Calculated properties

Si (001) (2×1 phase, H-capped elsewhere), band of the symmetric Si-H stretch of SiH3 bonded to Si (one mode per cell) at the reacting site after the step Si2H6(g) → SiH3* + SiH3* (at neighbouring atoms of two dimers in one row (bare Si and bare Ge)), computational cell 2.4 nm² in area / r2SCAN+rVV10 (remark: not checked against measurements; this method's intensities are noisy on Si and Ge, and weak ones by twofold or more; the product may have lower forms) / surface-normal component of the infrared intensity per cell: 10 km/mol
the aqueous cleavage of the Si-Si bond of Si(OSiH3)3-SiH3 (a cluster model of silicon under its native oxide) by HF2⁻, 3 further explicit waters, etchant at 1 mol/L, associative path / ωB97M-V/C-PCM//B3LYP-D4 (remark: this method missed its lab check) / reactant-complex free energy at 25 °C, referenced to the free reactants: 41.5 kJ/mol / Gibbs free energy of the first transition state (Si-F bond formation) relative to the separated reactants at 25 °C: 47.5 kJ/mol / ΔG of the first intermediate (adduct) vs. separated reactants at 25 °C: 33.7 kJ/mol / Gibbs free energy of TS2 (Si–Si bond cleavage) relative to the separated reactants at 25 °C: 82.1 kJ/mol / relative Gibbs energy ΔG of INT2 (bond cleaved, incoming group bound to the central atom, 25 °C, separated reactants as zero): 54.9 kJ/mol / G_rel of the 3rd TS (2 H transfers, T = 25 °C, separated reactants as reference): 60.7 kJ/mol
amorphous In-Ga-Zn oxide (In:Ga:Zn = 1:3:6), Zn atom (bonded to 4 O; 3.90 Å from the defect) at an O vacancy holding one H (charge -1; as H on metal; the missing O was bonded to 1 In, 2 Ga and 1 Zn; nearest metals Ga at 1.7 Å, Ga at 1.7 Å, Zn at 1.9 Å, In at 2.6 Å and Ga at 3.2 Å) / DFT (r2SCAN) (remark: not checked against measurements; a learned potential made the glass; metals trap two of the electrons, and in HSE06 such forms are almost never as stable as charge +1; without the cell's charged background, about 0.2 eV higher per unit of positive charge; with the core hole its sign may differ) / Zn 1s binding energy shift in the initial-state approximation, relative to the Zn mean in the pristine film: 0.12 eV / initial-state Zn 1s core-level binding energy shift relative to the same atom in the defect-free structure: -0.11 eV
Ru(0001)-(2×2) with 0.25 ML of O in hcp sites, C atom (in C2H5; bonded to 2 H and C, and to 2 Ru of the surface) of the adsorbed product of the step ZnEt2 → ZnEt* + Et*, θ = 0.99 nm⁻² / PBEsol ΔSCF on r2SCAN+rVV10 geometries (remark: not checked against measurements; the product may have lower forms) / ΔEB(C 1s) relative to C bonded to 3 H and C in ZnEt2(g), after adding the adsorbate-free surface's work function Φ: -1.16 eV
amorphous In-Ga-Zn-O (In:Ga:Zn = 2:1:1), O atom (bonded to 2 In, 1 Ga and 1 Zn at 1.91 to 2.26 Å), defect-free, melt-quenched sample 5 / DFT (r2SCAN) (remark: such values missed their lab check; a learned potential made the glass; the sign means little, as η is near 1) / oxygen-17 quadrupolar coupling C_Q: -2.29 MHz / quadrupolar asymmetry: 0.90
Al7GaN8 [Cm], Cl at an interstitial site, chemically ordered alloy, elemental reservoirs (Δμi = 0 for all species) / hybrid DFT (HSE06) (remark: a lower state may be missing; not checked against measurements) / ΔHf (EF = E_VBM + Eg/2): 6.81 eV / energetically most favorable charge state, Fermi level halfway between VBM and CBM: 1 e / formation energy at the VBM for charge state +1: 4.20 eV / formation energy at the VBM for charge state -1: 10.57 eV
amorphous In-Ga-Zn-O (In:Ga:Zn = 3:1:2), In atom (bonded to 6 O at 2.10 to 2.45 Å), defect-free, melt-quenched sample 2 / LAK on r2SCAN geometries (remark: such values missed their lab check, which had only other elements; a learned potential made the glass) / ¹¹⁵In quadrupolar coupling constant C_Q: -244 MHz
a-InGaZnO4 cooled at a rate of 270 × 10¹² K/s, O atom (bonded to 1 In, 1 Ga and 1 Zn; 3.46 Å from the defect) at an O vacancy (charge +2; the missing O was bonded to 2 Ga and 1 Zn; nearest metals Ga at 2.1 Å, Ga at 2.7 Å, Zn at 2.7 Å, Ga at 3.4 Å and Zn at 3.9 Å) / HSE06 on r2SCAN geometries (remark: such values missed their lab check; a learned potential made the glass; the sign means little, as η is near 1) / oxygen-17 quadrupolar coupling C_Q: 2.52 MHz
the gas-phase dissociative electron attachment e⁻ + AlMe(SMe) → AlMe + SMe⁻ / r2SCAN-D4//ωB97X-D3(BJ) (remark: not checked against measurements) / thermochemical threshold at 0 K: 0.87 eV
gaseous SnEt2Cl2, name: dichlorodiethyltin / r2SCAN-D4//ωB97X-D3(BJ) (remark: not checked against measurements) / vertical ionization energy: 9.26 eV / adiabatic ionization energy: 8.76 eV / adiabatic EA: 1.23 eV / anion VDE: 2.69 eV
Au2YSi2 [I4/mmm], r2SCAN-relaxed structure / r2SCAN + Boltzmann transport with a constant mean free path (remark: this method missed its lab check) / weak-field ordinary Hall coefficient at 295 K with the magnetic field along the a axis: 4.02 ×10⁻¹⁰ m³/C / low-field ordinary Hall coefficient RH at 295 K for B ∥ c: 2.58 ×10⁻¹⁰ m³/C / ordinary ⟨RH⟩ (295 K, B → 0, orientation average): 3.54 ×10⁻¹⁰ m³/C
wurtzite ZnO [P63mc], vacancy of O, charge +1, spin 1/2, about C3v symmetry, nucleus: Zn with 4 O at 1.96 to 1.97 Å, 3.25 Å from the atom with the most spin / hybrid DFT (HSE06) (remark: this charge is never the stable one) / zinc-67 nuclear quadrupole coupling constant (NQCC): -1.42 MHz / η_EFG: 0.00 / Voronoi spin population of the atom: 0.004 electrons / PAW-sphere s spin population of the atom: -0.001 electrons / net p-electron spin within the atom's projector augmented-wave sphere: -0.001 electrons
gaseous SiH2FI, name: fluoroiodosilane / binary-encounter-Bethe (BEB) theory on Hartree-Fock orbitals with an ωB97M-V threshold (remark: not checked against measurements) / electron-impact TICS at 100 eV: 8.70 Å² / electron-impact TICS at 200 eV: 6.69 Å² / electron-impact TICS at 500 eV: 3.86 Å² / electron-impact TICS at 1000 eV: 2.32 Å²
bare α-Al2O3 (0001) substrate, Nb atom (in Cl4Nb; bonded to 4 Cl, and to 3 O of the surface) of reacted NbCl5 (split into Cl4Nb (on Al and O) and Cl (on Al)), θ = 0.73 nm⁻² / r2SCAN ΔSCF on r2SCAN+rVV10 geometries (remark: not checked against measurements; other products may be lower; less sure, as electrons probably drifted into a level that the hole pulls down; less sure for a transition metal in a compound) / niobium 3d5/2 core-electron binding energy shift (ΔCEBE) from Nb bonded to 5 Cl in gaseous NbCl5: -1.95 eV / screening term in ΔEB(Nb 3d5/2) relative to Nb bound to 5 Cl in NbCl5(g): -1.42 eV
gaseous Ti(MeCp)I3, name: triiodo(methylcyclopentadienyl)titanium / PBE0-D3(BJ)//ωB97X-D3(BJ) (remark: not checked against measurements) / vertical ionization energy: 8.21 eV / adiabatic ionization energy (rearranged cation): 8.19 eV / adiabatic EA: 2.56 eV
GaN with SiO2 films on its polar faces, N atom (bonded to 1 Si at 1.84 Å and 3 Ga at 1.97 to 2.06 Å; 2.4 Å from the defect's centre; 0.3 Å into the GaN from the interface at the N face (000-1) of GaN) at interstitial H (charge -1; 2.0 Å into the GaN from the interface at the N face (000-1) of GaN) in a stack / r2SCAN ΔSCF on HSE06 geometries (remark: atoms' shifts narrowly missed their lab check; one small model of the interface) / ΔEB(N 1s) with respect to the mean EB inside the GaN without the defect: -0.50 eV
hydroxylated monoclinic ZrO2(-111), with 4.5 bridging OH per nm², band of the rock of CH3 bonded to Si (mixed with the antisymmetric Si-C stretch of CH3 bonded to Si; the 3rd highest in wavenumber of 3 such; 2 modes per cell) at the reacting site after the step O-H* + SiMe3(NMe2) → O-SiMe3* + HNMe2, 1.3 nm² cell / DFT-PBEsol (remark: not checked against measurements; the product may have lower forms; rough, from few k-points) / absolute IR intensity A per cell (E ∥ surface, both directions summed): 3.4 km/mol
CH3C(C)N on Co(0001) / RPBE//rev-vdW-DF2 (remark: the same calculation in rev-vdW-DF2 missed its lab check) / E_form (ref. CH4(g), NH3(g), H2(g)): 4.85 eV
single Hf atom on free-standing ML 1H-MoSe2 with one empty Se column, at the saddle point for penetration through the sheet / r2SCAN+rVV10 / deformation energy of the sheet: 3.47 eV
bare W(110) slab, Cl atom (in Cl2MoO; bonded to Mo, and to 2 W of the surface) of the adsorbed product of the step MoO2Cl2 → MoOCl2* + O*, θ = 0.88 nm⁻² / r2SCAN ΔSCF on r2SCAN+rVV10 geometries (remark: its lab check passed, but had no case like this; the product may have lower forms) / Cl 2p3/2 core-level binding energy (CLBE, Fermi-level reference, aligned to one measured peak): 198.97 eV
MgAu2Ga [P63/mmc] / RPBE (remark: not checked against measurements) / total EPC strength λ: 0.371 / λtr along the a axis: 0.366 / transport electron-phonon coupling constant λtr along c: 0.365 / ωln (log-averaged phonon frequency): 8.90 meV
Al substituting for Sc at the asymmetric 35.4° grain boundary (1 -4 1)/(-11 -4 5) (Σ27) in L12 Al3Sc, energetically preferred among the arrangements tried, N_antisite/A = 1.88 nm⁻² / LAK + Landauer transport (remark: the same calculation in r2SCAN missed its lab check on pure metals' clean boundaries; includes any change in the boundary's own structure) / segregation-induced change in GB specific resistance: -0.064 fΩ m²
a-InZnO (In:Zn = 1:5), Zn atom (bonded to 4 O; 3.37 Å from the defect) at interstitial H (charge -1; as H on metal; nearest metals Zn at 1.6 Å, In at 2.1 Å, Zn at 2.6 Å, Zn at 3.2 Å and Zn at 3.2 Å) / LAK on r2SCAN geometries (remark: such values missed their lab check; a learned potential made the glass; usually not the lowest form at this charge) / ⁶⁷Zn quadrupole coupling constant (C_Q): -16.7 MHz
alpha-quartz silicon dioxide [P3221], As atom occupying a Si lattice site complexed with the O self-interstitial, C1-symmetric defect with net charge -1 / DFT (r2SCAN) / d(O–Si) at the defect (72-atom host supercell, 1 k-point): 1.678 Å / net spin magnetic moment: 0 Bohr magnetons